DFT results

diffusion of the interstitial O along the Σ5 (310)[001] symmetric tilt grain boundary in L12 Al3Sc by PBEsol (remark: not checked against measurements) → ΔE_seg (reference: same defect in bulk Al3Sc, negative = segregation favored) -0.85 eV